At the r2SCAN meta-GGA level, tetragonal Ba₂Pd₄Ge₃Bi (P4̄m2, no. 115) shows a field gradient Vzz (Ba) of -1.20 ×10²¹ V/m², a field gradient's asymmetry (Ba) of 0.54, a quadrupole coupling size (Ba) of 6.85 MHz, a highest NQR line (Ba) of 3.59 MHz, a field gradient Vzz (Bi) of -52.5 ×10²¹ V/m² and a field gradient's asymmetry (Bi) of 0.00.

According to r2SCAN meta-GGA, cubic Nb₆FeNi (Pm3̄, no. 200) has a volume of 16 Å³ per atom.

According to r2SCAN meta-GGA, monoclinic CuAg₅ (Cm, no. 8) has a nearest neighbours (Cu–Ag) of 2.74 Å and a nearest neighbours (Ag–Ag) of 2.79 Å.

According to r2SCAN meta-GGA, hexagonal Sc₂Co₃Ru (P6₃/mmc, no. 194) has an interband ε2 (3 eV) of 19 and an interband ε2 (5 eV) of 8.5.

According to HSE06 hybrid DFT, Na2Mg3H8 (C2/m) has a computed least direct gap of 5.11 eV and a computed band gap with spin-orbit coupling of 4.80 eV.

At the r2SCAN+rVV10 level, BaIn2Sb2 (R-3m) shows a quadrupole coupling size (In) of 165 MHz, a highest NQR line (In) of 27.5 MHz, a field gradient Vzz (Sb) of -13.7 ×10²¹ V/m², a field gradient's asymmetry (Sb) of 0.00, a quadrupole coupling size (Sb) of 180 MHz and a highest NQR line (Sb) of 54.1 MHz.

At the r2SCAN meta-GGA level, rhombohedral In₈GaSn₆ (R3̄, no. 148) shows an interband ε2 (0.5 eV) of 164, an interband ε2 (0.75 eV) of 132, an interband ε2 (1 eV) of 98, an interband ε2 (1.25 eV) of 82, an interband ε2 (1.5 eV) of 61 and an interband ε2 (2 eV) of 28.

At the r2SCAN meta-GGA level, hexagonal BaRh₂Sn (P6₃/mmc, no. 194) shows a wavelength (dip in reflectance) of 490 nm and a reflectance (dip in reflectance) of 44 %.